Computed values

Task: estimate the r2SCAN molecular dynamics result for the recoil ejection of SiCl from the surface of slab of Si(100)-(2×1) with each dimer atom capped by one H and 5.1 caps per nm² subsequently exchanged for Cl (kick along the outward normal to the group SiCl as a whole, which has 3 Si-Si bonds to the surface and whose Si lies 1.93 Å below the highest atom, 1.18 nm² cell at 0 K, one trajectory after a recoil of 9.554 eV).
Answer: ΔE_pot(t = 121.74 fs) 7.13 eV and ΔE_pot(t = 161.34 fs) 7.24 eV

Task: estimate the r2SCAN molecular dynamics result for one impact of a neutral 4 eV Xe atom on pristine platinum (111) surface (incident at 45° from the normal, on a line that passes 1.61 Å from Pt at the top and 1.20 Å from Pt at the top, slab at 0 K, depths below the host's highest atom, negative above it) (remark: one trajectory, not a mean).
Answer: ΔE_pot(t = 1.3 fs) -0.06 eV, ΔE_pot(t = 27.2 fs) -0.10 eV, ΔE_pot(t = 53.6 fs) -0.12 eV, ΔE_pot(t = 80.1 fs) -0.05 eV, ΔE_pot(t = 107.2 fs) 0.45 eV and ΔE_pot(t = 130.8 fs) 1.19 eV

Task: estimate the r2SCAN molecular dynamics result for one impact of a neutral 15 eV He atom on bare W(100) (incident along the normal, on a line that passes 1.41 Å from W at the top and 1.74 Å from W at the top, slab at 0 K, depths below the host's highest atom, negative above it) (remark: one trajectory, not a mean).
Answer: ΔE_pot(t = 0.5 fs) 0.05 eV, ΔE_pot(t = 2.9 fs) 0.19 eV, ΔE_pot(t = 5.4 fs) 0.55 eV, ΔE_pot(t = 7.8 fs) 1.46 eV, ΔE_pot(t = 10.5 fs) 3.98 eV and ΔE_pot(t = 13.5 fs) 6.43 eV